Computed values

We ran LDA on substitutional Br on the Te site (site 1 of 2) in Cd2Hg2SeTe3 (Pmm2, orthorhombic) (site fraction 1/12) (remark: doubtful: it includes the strain energy of another functional's geometry) and found that its substitution energy E_sub is -0.20 eV.
When an isolated sheet of zirconium(IV) selenide (R-3m, rhombohedral) (3-layer) is calculated with r2SCAN+D3(BJ)-ATM (remark: doubtful), the m_e* is 0.39 m_0.